Computed values

## monoclinic HfNF in P2_1/c
r²SCANh results
magnetization M: 0.00 μB/atom

## cubic IrTeI in F-43m
r²SCAN+rVV10 results
magnetization M: 0.00 μB/atom

## tetragonal LiRu3Si2 in I4/mmm
r²SCAN results
magnetization M: 0.00 μB/atom

## orthorhombic Cr3WO8 in Immm
r²SCAN+U results
magnetization M: 0.67 μB/atom

## trigonal LiVTe2 in P-3m1
r²SCAN results
magnetization M: 0.51 μB/atom

## triclinic OsRhSb5Se in P1
r²SCAN+rVV10 results
magnetization M: 0.00 μB/atom

## cubic Ra2GaNbO6 in Fm-3m
r²SCANh results
magnetization M: 0.00 μB/atom

## orthorhombic CaMn2N2 in Immm
r²SCAN results
magnetization M: 0.00 μB/atom

## Ti3Fe2Sb2 in R3m
r²SCAN results
magnetization M: 0.29 μB/atom

## rhombohedral Mn4Ni4PtZn in R-3m
r²SCAN results
magnetization M: 1.94 μB/atom

## tetragonal ZrNiBC in P4/nmm
r²SCAN results
magnetization M: 0.00 μB/atom

## 1T-vanadium diselenide
r²SCAN+rVV10 results
remark: the magnetic order is undecided
magnetization M: 0.36 μB/atom

## monoclinic Co4Mn11O24 in Cm
r²SCAN+U results
magnetization M: 0.64 μB/atom

## PbGeTeS in Pmn21
GGA-PBE results
magnetization M: 0.00 μB/atom

## hexagonal Mn4RhBi4 in P6_3/mmc
r²SCAN results
magnetization M: 1.80 μB/atom

## orthorhombic CdGeSeBr2 in Cmc2_1
r²SCAN+rVV10 results
magnetization M: 0.00 μB/atom